A complex of Zr on the Hf site and Y on the Hf site in monoclinic HfO<sub>2</sub> was studied in HSE06, where its binding energy of the complex (> 0 is attractive) for Fermi level in the middle of the gap equals 0.02 eV, its binding energy of the complex (> 0 is attractive) for Fermi level at the conduction band minimum equals -0.09 eV and its binding energy of the complex (> 0 is attractive) for neutral defects equals 0.01 eV.